## IrAsTe in Pca21
DFT (r2SCAN) results
remark: doubtful: two programs disagree under PBEsol
E$_{form}$: -0.52 eV per atom

## manganese tin selenide (MnSnSe$_{4}$) in P2/m, two-dimensional structure, 1 ML
rVV10 results
E$_{form}$: -0.24 eV per atom

## titanium molybdenum rhenium sulfide (TiMoReS$_{6}$) in Cm
DFT (LDA) results
remark: doubtful: it includes the strain energy of another functional's geometry
E$_{form}$: -1.07 eV per atom

## Cd$_{5}$ZnHg$_{6}$Se$_{4}$Te$_{8}$ in Fmm2
DFT (r2SCAN) results
E$_{form}$: -0.42 eV per atom